Calculated properties

Formula, Space group, System, Functional, Remark, Result
ZrCoNiSi2 (zirconium cobalt nickel silicide), I-4m2, [001] axis strained uniaxially by +2%, r²SCAN, without LO-TO splitting, highest phonon wavenumber at q = 0 (without LO–TO splitting) 476 cm-1
strontium gallate, Fd-3m, -, PBEsol, -, wavenumber of the lowest-lying optical phonon at the Brillouin zone centre (negative if imaginary) 130.4 cm-1; direction-averaged optical dielectric constant 4.169; long-wavelength refractive index n∞ averaged over polarisation directions 2.042; double refraction (ne − no) 0.000
Li4KCsAsP, Pmm2, -, HSE06, -, calculated Eg (direct) 1.322 eV
Ga4B2PSb5, P3m1, -, PBEsol, without LO-TO splitting, highest phonon wavenumber at q = 0 (without LO–TO splitting) 566 cm-1
Zn2SrCs2Se3S, Cm, -, PET-OMat-S (machine-learned potential), without LO-TO splitting, highest phonon wavenumber at q = 0 (without LO–TO splitting) 237 cm-1
TlCdFBr2, P21/m, "+1% biaxial strain in the (001) plane, other dimensions held", HSE06, -, calculated Eg 4.20 eV
LaTi2Ga2, I4/mmm, -, r²SCAN, without LO-TO splitting, highest phonon wavenumber at q = 0 (without LO–TO splitting) 225 cm-1
Ta2NbCN2, Pm, -, r²SCAN, -, lattice parameter along the a axis 5.202 Å; lattice parameter b 2.928 Å; lattice parameter c 5.279 Å; ρ 11.73 g/cm³; average nearest-neighbor distance 2.089 Å; β (conventional cell) 119.4 °